formula; space group; case; functional; remark; result
ZnLa3O; #221; lattice fixed to that of MgLa3O; SCAN; doubtful; density of states within about 0.2 eV of the Fermi energy 0.631 states/eV per atom
beta-W; -; (001) plane strained biaxially by +1.5%; r2SCAN+rVV10; -; "density of states within about 0.2 eV of the Fermi energy 0.292 states/eV per atom; strain energy 15.60 meV/atom; mean in-plane normal stress in the tension-positive convention 10.22 GPa"
BaAsF; #63; -; AM05; doubtful; density of states within about 0.2 eV of the Fermi energy 0.168 states/eV per atom
ZnCrO3; R-3; -; DFT-HSE06; -; "density of states within about 0.2 eV of the Fermi energy 0.114 states/eV per atom; spin polarization ratio near the Fermi energy 100 %; maximum local spin moment 2.001 μB"
TiPtHg; #129; lattice fixed to that of TiPtAu; HSE12s; -; density of states within about 0.2 eV of the Fermi energy 0.499 states/eV per atom
CaIrSn; P4/nmm; +3% biaxial strain in the (001) plane; DFT-r2SCAN; -; "density of states within about 0.2 eV of the Fermi energy 0.551 states/eV per atom; strain energy 20.81 meV/atom; mean in-plane normal stress in the tension-positive convention 4.480 GPa"
ZrAuZn; #194; -; HSEsol; -; density of states within about 0.2 eV of the Fermi energy 0.421 states/eV per atom
In4AsP3; Pm-3m; -1% uniaxial strain along [110]; LDA (VWN); -; density of states within about 0.2 eV of the Fermi energy 0.584 states/eV per atom
TaIrCo4; F-43m; -; r2SCAN+rVV10; -; "density of states within about 0.2 eV of the Fermi energy 0.940 states/eV per atom; spin polarization ratio near the Fermi energy -57.33 %; maximum local spin moment 1.918 μB"
TiPt2S2Se4; P3m1; -1.5% biaxial strain in the (0001) plane; DFT (LDA); -; "density of states within about 0.2 eV of the Fermi energy 0.267 states/eV per atom; strain energy 4.704 meV/atom; mean in-plane normal stress in the tension-positive convention -2.691 GPa"
MoCu2; #227; lattice fixed to that of MoNi2; DFT-HSE06; -; density of states within about 0.2 eV of the Fermi energy 0.603 states/eV per atom
BaNiCu2; #166; -; HSE12s+SOC; -; "density of states within about 0.2 eV of the Fermi energy 0.392 states/eV per atom; average vF 5.667 10⁵ m/s"
WPd4; #87; lattice fixed to that of WNi4; HISS; -; density of states within about 0.2 eV of the Fermi energy 0.448 states/eV per atom
ScTiCo4; #216; -; optB88-vdW; -; density of states within about 0.2 eV of the Fermi energy 1.119 states/eV per atom
Sc2Hf2BiSb; #107; -; DFT-HSE06; -; density of states within about 0.2 eV of the Fermi energy 0.714 states/eV per atom
TiVC2; #166; -; DFT (LDA); -; "density of states within about 0.2 eV of the Fermi energy 0.393 states/eV per atom; average vF 4.254 10⁵ m/s; isotropically averaged Drude plasma energy 4.747 eV; Drude plasma frequency for light polarized in the basal plane 4.685 eV; ħω_p,c 4.868 eV; ρ0λ averaged over transport directions 10.54 10⁻¹⁶ Ω m²"
SrIrCoSi2; #119; -; AM05; -; density of states within about 0.2 eV of the Fermi energy 0.356 states/eV per atom
V2WMo2; #166; -; DFT (LDA); -; density of states within about 0.2 eV of the Fermi energy 0.592 states/eV per atom
TiAlGe; P-62m; -; DFT-r2SCAN; -; "density of states within about 0.2 eV of the Fermi energy 0.455 states/eV per atom; spin polarization ratio near the Fermi energy 10.07 %; maximum local spin moment 0.424 μB"
WCuAl; #74; -; DFT-PBEsol; -; "density of states within about 0.2 eV of the Fermi energy 0.322 states/eV per atom; Voigt–Reuss–Hill shear modulus 132.4 GPa; VRH-averaged elastic modulus E 330.4 GPa; isotropically averaged Drude plasma energy 3.238 eV; ρ0λ averaged over transport directions 21.64 10⁻¹⁶ Ω m²; ν_VRH 0.248"
CaRu2Ge2; #139; -; N12; -; density of states within about 0.2 eV of the Fermi energy 0.443 states/eV per atom
HfSi; #63; -; N12-SX; -; "density of states within about 0.2 eV of the Fermi energy 0.188 states/eV per atom; average vF 6.535 10⁵ m/s"
Lu2MnCo2; Immm; -; DFT-HSE06; doubtful: it relaxed to a cell whose proportions differ from the given one's by over 8%; "density of states within about 0.2 eV of the Fermi energy 0.396 states/eV per atom; spin polarization ratio near the Fermi energy 18.69 %; maximum local spin moment 4.144 μB"
NbPt2; I4/mmm; -; rev-vdW-DF2; -; "density of states within about 0.2 eV of the Fermi energy 0.473 states/eV per atom; average vF 4.711 10⁵ m/s"